Simulation summary

Formula & Space group & Method & Remark & K/G & Longitudinal speed of sound [km/s] & Transverse speed of sound [km/s] & Debye velocity [km/s] & Debye temperature [K] & Lower limit of lattice thermal conductivity [W/mK] \\
\hline
CaCoSnO4 & Imma & r²SCAN+U & - & 4.00 & 5.99 & 2.59 & 2.93 & 369 & 1.1 \\
Pt$_5$Cu$_5$B$_2$ & #216 & DFT-r2SCAN & metallic, and in good metals electrons carry most of the heat & 4.38 & 4.43 & 1.86 & 2.10 & 270 & 0.85 \\